r2SCAN predicts that In on P's site in zinc-blende InP (F-43m) (charge +4) (remark: such values missed their lab check, which had only other elements; one k-point can split like atoms by about 0.3 eV) has an initial-state In 3d binding-energy shift from the perfect crystal (one atom 0.9 Å from the defect's centre) of 2.05 eV, an initial-state In 3d binding-energy shift from the perfect crystal (mean over 3 atoms 2.9 Å from the defect's centre) of 1.47 eV, an initial-state P 2p binding-energy shift from the perfect crystal (mean over 3 atoms 3.5 Å from the defect's centre) of 1.29 eV, an initial-state In 3d binding-energy shift from the perfect crystal (one atom 4.0 Å from the defect's centre) of 1.43 eV, an initial-state In 3d binding-energy shift from the perfect crystal (mean over 3 atoms 4.3 Å from the defect's centre) of 1.02 eV and an initial-state P 2p binding-energy shift from the perfect crystal (mean over 2 atoms 4.4 Å from the defect's centre) of 1.04 eV.